Computed values

- 9R-BaRuO3 in R-3m: DFT-PBEsol lowest optical-branch frequency at the BZ center (negative for an imaginary mode) 53.31 cm-1
- La₂Pt₂SbP in P3m1: hybrid DFT (HSE06) (remark: doubtful: it includes the strain energy of another functional's geometry) heat of formation -1.4 eV atom⁻¹
- Mg₃Cd₃Se₅Te in P3m1, under uniaxial strain of -2.4% in the [0001] direction: hybrid DFT (HSE06) lowest optical-branch frequency at the BZ center (negative for an imaginary mode) 23.20 cm-1
- Zr3FeO in Pm-3m, on the lattice of Zr3TiO: DFT (r2SCAN) electronic DOS in a window of about ±0.2 eV centered on the Fermi energy 0.809 states/eV per atom, spin polarization P close to the Fermi level -25.84 %, maximum local spin moment 3.188 μ_B